Calculated properties

formula	space group	functional	remark	enthalpy of mixing ΔH_mix from the Amm2 end members RuPt4NiSi4 and IrPt4NiSi4 [meV per atom]
IrRuPt8Ni2Si8	Pm	HSE06 hybrid DFT	doubtful: it includes the strain energy of another functional's geometry	-0.438